Simulation summary

Calculations on the etch step (*O)SiF3 + ClF3(g) → *OClF2 + SiF4(g) (ClF3 breaking the last Si-O back bond; once the site has reacted with 1 HF) on fluorine-terminated (0001) surface of α-quartz SiO2 (9.7 F atoms per nm²) (simulation cell of 1.44 nm²) with r2SCAN+rVV10 (remark: this method missed its lab check on barriers; a higher saddle may lie on the way; a lower path may exist; the saddle covers only a later part of the step; the saddle covers only part of the step) yield a backward activation energy Ea,b (adsorbed products as reference) of 1.64 eV.

Calculations on the reaction Ti(CH3)2Cp2* → Ti(cyclo[CCHCHCHCH])(CH3)2(Cp)* + H* on Si-terminated C54-TiSi2(111) precovered with 13.2 H per nm² (in-plane cell area 1.82 nm²) with optB88-vdW//rev-vdW-DF2 (remark: the same calculation in rev-vdW-DF2 missed its lab check on clean surfaces' barriers; the layer has a lower arrangement that the search missed; the surface itself rearranges; counts from the reactant's rearranged layer; the top may be too high, as its layer is in a higher form than the reactant's; the search may have missed a lower arrangement of the layer; may include a further rebuilding of the surface) yield an ETS relative to the gas-phase reactant of 0.91 eV and a change in transition-state energy from the clean surface, with both energies relative to the gas of 0.58 eV.